DFT results

Within LDA on rescaled PBEsol geometries, the (335) surface of nickel disilicide (CaF₂ structure, non-reconstructed, cut off-axis from (111), complete Si–Ni–Si sandwich atop each terrace, step-edge termination with the third lowest PBEsol energy midway between the Si-rich and Ni-rich limits, fewest neighbors on Ni (4), 1 fewer Si per edge repeat than bulk and terraces account for) (remark: not checked against measurements) is found to have a work function of 4.7 eV.